Computed values

crystal & system & functional & remark & quadrupole coupling eQVzz/h of ⁷³Ge [MHz] & net spin on the atom (in its Voronoi cell) [electrons] \\
\hline
quartz-type germanium dioxide & complex of a substitutional Hf impurity at the Ge site and an O-site vacancy, charge +1, spin 1/2, about C1 symmetry, nucleus: Ge with 4 O at 1.73 to 1.75 Å, 3.19 Å from the atom with the most spin & DD-PBE0 on HSE06 geometries & this charge is never the stable one & 9.81 & 0.012 \\